Calculations on tetragonal Pd6ZnZr (space group P4/mmm, #123) with r2SCAN yield a ΔE_f of -0.62 eV atom⁻¹.
With HSE06+D3, we obtain for tetragonal H8Li3N4Na (space group I-4, #82) a ΔE_f of -0.55 eV atom⁻¹.
Calculations on tetragonal CaMg8 (space group I4/mmm, #139) with r2SCAN yield a ΔE_f of 0.00 eV atom⁻¹.
Calculations on orthorhombic SbSe4Y5 (space group Immm, #71) with r²SCAN+rVV10 yield a ΔE_f of -1.91 eV atom⁻¹.
With r2SCAN, we obtain for orthorhombic TiW2 (space group Fmmm, #69) a ΔE_f of -0.01 eV atom⁻¹.
With r2SCAN, we obtain for hexagonal Ca2Ge3Pt (space group P6/mmm, #191) a ΔE_f of -0.82 eV atom⁻¹.
Calculations on monoclinic S3Sb2 (space group P2_1/c, #14) with r²SCAN+rVV10 yield a ΔE_f of -0.29 eV atom⁻¹. In the lab, S3Sb2 (antimonite, Pnma) shows a formation enthalpy of -34.656 kcal/mol (298 K).
With r2SCAN, we obtain for rhombohedral BaCs4I5 (space group R-3m, #166) a ΔE_f of -1.69 eV atom⁻¹.
With r2SCAN, we obtain for Cd2Sn3O8 (space group P4332) a ΔE_f of -1.64 eV atom⁻¹.
With HSE06, we obtain for monoclinic AsGePZn (space group Cc, #9) a ΔE_f of -0.25 eV atom⁻¹.
Calculations on tetragonal As2O5 with r²SCAN+rVV10 yield a ΔE_f of -1.26 eV atom⁻¹. In experiments on As2O5 (orthorhombic, P212121), the formation enthalpy is -924.9 kJ/mol (298.15 K).
With r2SCAN, we obtain for trigonal Mn3Ta (space group P3m1, #156) a ΔE_f of -0.04 eV atom⁻¹.
Calculations on orthorhombic Co3Fe2Si (space group Cmmm, #65) with r2SCAN yield a ΔE_f of -0.31 eV atom⁻¹.
With r²SCAN+rVV10, we obtain for CuPt-ordered GaAlAs2 (space group R3m) a ΔE_f of -0.52 eV atom⁻¹.
Calculations on tetragonal HfP2Ti2Zr (space group I4mm, #107) with r2SCAN yield a ΔE_f of -1.24 eV atom⁻¹.
With r2SCAN, we obtain for monoclinic BiLa2O5 (space group P2_1/c, #14) a ΔE_f of -2.73 eV atom⁻¹.
Calculations on orthorhombic FeGaMnO4 (space group Imma, #74) with r²SCAN+U yield a ΔE_f of -1.99 eV atom⁻¹.
Calculations on orthorhombic SeSi2 (space group Pmmn, #59) with optB86b-vdW yield a ΔE_f of -0.06 eV atom⁻¹.
With r²SCAN+rVV10, we obtain for ZnTe (space group F-43m) a ΔE_f of -0.53 eV atom⁻¹. Measurements on it find a formation enthalpy of -120 kJ/mol (cubic).
With r2SCAN, we obtain for gamma-In2Se3 (space group P61) a ΔE_f of -0.69 eV atom⁻¹. In experiments on In2Se3 (hexagonal), the formation enthalpy is -326 kJ/mol.
With r²SCAN+rVV10, we obtain for chalcopyrite CuGaSe2 (space group I-42d, #122) a ΔE_f of -0.56 eV atom⁻¹. When it is measured, the formation enthalpy is -316.6 kJ/mol.
Calculations on 6H-Ba3FeO9Ru2 with r2SCAN yield a ΔE_f of -2.16 eV atom⁻¹.
With r2SCAN, we obtain for cubic Ga3Mg (space group Pm-3m, #221) a ΔE_f of -0.04 eV atom⁻¹.
With r2SCAN, we obtain for orthorhombic CuHfIr (space group Cmcm, #63) a ΔE_f of -0.68 eV atom⁻¹.
Calculations on orthorhombic Ag2HgS2Se2Si (space group Pmn2_1, #31) with r²SCAN+rVV10 yield a ΔE_f of -0.35 eV atom⁻¹.
With vdW-DF-cx, we obtain for monoclinic BiSe6Te2 (space group C2/m, #12) a ΔE_f of -0.07 eV atom⁻¹.
With r2SCAN, we obtain for trigonal AsSc3Se2 (space group P-3m1, #164) a ΔE_f of -1.77 eV atom⁻¹.
Calculations on orthorhombic Bi3Ca5O (space group Fmmm, #69) with HSE06 yield a ΔE_f of -1.44 eV atom⁻¹.
Calculations on rhombohedral Bi6IrO12 (space group R-3, #148) with r2SCAN yield a ΔE_f of -1.18 eV atom⁻¹.
With r²SCAN+rVV10, we obtain for orthorhombic AgRb2S4Ta (space group Fddd, #70) a ΔE_f of -1.21 eV atom⁻¹.
With r2SCAN, we obtain for Pd3S2 (space group R32) a ΔE_f of -0.28 eV atom⁻¹.
With r²SCAN+U, we obtain for cubic MnO6Pb2W (space group Fm-3m, #225) a ΔE_f of -1.84 eV atom⁻¹.